According to PBEsol, Ca2Pd2Au3 in C2/m has a lowest optical-branch frequency at the BZ center (negative for an imaginary mode) of 51.82 cm⁻¹.
At the PBEsol level, MgCu2Zn4 in R-3m shows a lowest optical-branch frequency at the BZ center (negative for an imaginary mode) of 61.32 cm⁻¹.
According to PBEsol, Ag$_4$SiSe$_4$ in #8 has a lowest optical-branch frequency at the BZ center (negative for an imaginary mode) of 38.05 cm⁻¹.
At the r2SCAN level, Mn$_2$Ge in #189 shows a lowest optical-branch frequency at the BZ center (negative for an imaginary mode) of 120.2 cm⁻¹.
At the PBEsol level, ordered MgIn$_{0.8}$Al$_{0.2}$ in #123 shows a lowest optical-branch frequency at the BZ center (negative for an imaginary mode) of 28.90 cm⁻¹.
At the PET-OMat-S (machine-learned potential) level, Rb2AgCoCl6 in P-3m1 shows a lowest optical-branch frequency at the BZ center (negative for an imaginary mode) of 28.45 cm⁻¹.
According to rVV10, CuAsF$_5$ in #15 (remark: not the ground state) has a lowest optical-branch frequency at the BZ center (negative for an imaginary mode) of 54.70 cm⁻¹.
According to PET-OMat-S (machine-learned potential), RhCu$_2$Se$_4$ in #10 has a lowest optical-branch frequency at the BZ center (negative for an imaginary mode) of 71.82 cm⁻¹.
At the PBEsol level, AlMn$_5$ in #65 shows a lowest optical-branch frequency at the BZ center (negative for an imaginary mode) of 178.0 cm⁻¹.
At the r2SCAN level, V$_2$Se$_3$ in #11 shows a lowest optical-branch frequency at the BZ center (negative for an imaginary mode) of 57.31 cm⁻¹.
According to PET-MAD-S 1.6 (machine-learned potential), AlGaZn$_2$Zr$_2$ in #187 has a lowest optical-branch frequency at the BZ center (negative for an imaginary mode) of 20.21 cm⁻¹.
At the PET-MAD-S 1.6 (machine-learned potential) level, VNb$_3$ in #225 shows a lowest optical-branch frequency at the BZ center (negative for an imaginary mode) of 151.7 cm⁻¹.
At the PET-OMat-S (machine-learned potential) level, Sn$_2$Ni$_8$Sb in #71 shows a lowest optical-branch frequency at the BZ center (negative for an imaginary mode) of 97.45 cm⁻¹.
At the r2SCAN level, Ba2HgAsBi in Cmc21 shows a lowest optical-branch frequency at the BZ center (negative for an imaginary mode) of 33.07 cm⁻¹.
At the PBEsol level, Cu$_2$Au$_5$ in #15 shows a lowest optical-branch frequency at the BZ center (negative for an imaginary mode) of 38.88 cm⁻¹.
According to PBEsol, PbScIO$_6$ in #149 has a lowest optical-branch frequency at the BZ center (negative for an imaginary mode) of 73.75 cm⁻¹, an average ε$_∞$ of 4.709 and a directionally averaged long-wavelength refractive index of 2.170.
At the PET-OMat-S (machine-learned potential) level, Y2ZrCo2 in Immm shows a lowest optical-branch frequency at the BZ center (negative for an imaginary mode) of 105.5 cm⁻¹.
At the PET-OMat-S (machine-learned potential) level, CaNaP in #216 shows a lowest optical-branch frequency at the BZ center (negative for an imaginary mode) of 194.1 cm⁻¹.
At the PET-OMAD-S (machine-learned potential) level, Pt$_2$MoSiGe$_2$ in #26 shows a lowest optical-branch frequency at the BZ center (negative for an imaginary mode) of 72.31 cm⁻¹.
At the PET-OMAD-S (machine-learned potential) level, AuScBaTe$_3$ in #11 shows a lowest optical-branch frequency at the BZ center (negative for an imaginary mode) of 30.02 cm⁻¹.
According to PBEsol, In$_5$Pt in #140 has a lowest optical-branch frequency at the BZ center (negative for an imaginary mode) of 44.86 cm⁻¹.
At the PBEsol level, B$_2$NP in #115 shows a lowest optical-branch frequency at the BZ center (negative for an imaginary mode) of 255.1 cm⁻¹.
According to PBEsol, IrKF$_6$ in #166 has a lowest optical-branch frequency at the BZ center (negative for an imaginary mode) of -26.04 cm⁻¹.
At the PET-OMat-S (machine-learned potential) level, CoMoGe$_4$ in #26 shows a lowest optical-branch frequency at the BZ center (negative for an imaginary mode) of 48.48 cm⁻¹.